Sn5SbTe4 (space group I4/mmm) by DFT-r2SCAN => RMS Fermi velocity v<sub>F</sub>,rms 6.83 10⁵ m/s, Drude plasma frequency for E ∥ a 3.38 eV, b-axis plasma frequency 3.38 eV, ħω_p,c 2.29 eV